Calculated properties

HSE12s run on La5RuSn2 (Pbam), (010) surface, 18.7 Å film finished: work function = 2.87 eV
r2SCAN run on TiMoAlN (P-3m1, no. 164), Al_Ti[0] defect, relative to the pure elements, supercell of 32 atoms finished: formation energy = 1.96 eV
vdW-DF2 run on W3MoCr2 (P4/mmm, no. 123), (101) facet, 11.6 Å thin film (remark: doubtful: it includes the strain energy of another functional's geometry) finished: surface energy = 2.89 J/m2
LDA run on HgInCl (I4/mmm, no. 139) finished: density of states within about 0.4 eV of the Fermi level = 0.088 states/eV per atom, elastic constant C11 = 47.55 GPa, elastic constant C12 = 49.27 GPa, elastic constant C13 = 33.11 GPa, elastic constant C33 = 56.21 GPa, elastic constant C44 = 11.28 GPa